Simulation summary

[r2SCAN] Ti substituting for Sc at the coincidence interface of Al3Sc(111) with Ti-terminated TiN(111), substituting for Sc 3.6 Å from the interface plane, one solute atom per 0.87 nm², matched at 1:4 surface cells, rotated by 0°, TiN strained by -3.4% and -3.4% (remark: not checked against measurements; an idealized interface, with no sites tried inside the TiN): ΔE_seg from a substitutional site in bulk Al3Sc (negative = attractive) = 0.04 eV
[RPBE//rev-vdW-DF2] H2O(a) → OH(a) + H(a) on Ru(10-15) precovered with 2.2 trimethylenemethane/nm², 1.35 nm² cell, tmm: trimethylenemethane (remark: the layer has a lower arrangement that the search missed; counts from the reactant's rearranged layer; the search may have missed a lower arrangement of the layer): change in apparent activation energy relative to the clean surface, both measured from the gas phase = 0.37 eV
[r²SCAN+rVV10] free-standing (101) slab of tetragonal (P42/nmc) HfO2 with 5 cation layers, indexed on a 3.6 × 3.6 × 5.2 Å cell, with 3 H2O taken up on each face per 45 Å² cell (remark: not checked against measurements; the bare film is only metastable; it may have no barrier to the lower form; sensitive to the arrangement of H; only metastable): ionization energy shift with respect to the bare film (referenced to the bulk band edge, average of both faces) = -1.26 eV
[HSE06 ΔSCF on r²SCAN geometries] amorphous InGaZnO_x (In/Ga/Zn molar ratio 3/2/1), O atom (neighbours Ga at 1.87 Å (which has 4 O), Ga at 1.93 Å (4 O), In at 2.13 Å (6 O); 1.46 Å from the defect) at an O vacancy (charge +2; the missing O was bonded to 1 In and 2 Ga; nearest metals Ga at 1.7 Å, In at 2.4 Å, Ga at 2.9 Å, Ga at 3.0 Å and In at 3.4 Å) (remark: not checked against measurements; a learned potential made the glass; includes a lasting rearrangement of the glass; without the cell's charged background, about 0.2 eV higher per unit of positive charge): O 1s binding energy relative to the average for oxygen in the defect-free film = 0.80 eV